DFT results

revPBE gives AlInBN3 (space group Cm, #8) a theoretical lowest direct band-gap energy E_dir of 1.796 eV. SevenNet-0+D3(BJ) (machine-learned potential) gives ordered Cd0.5Zn0.5SnO2 (space group P4mm, #99) (at 3 GPa) a cell volume per atom of 14 Å³/atom.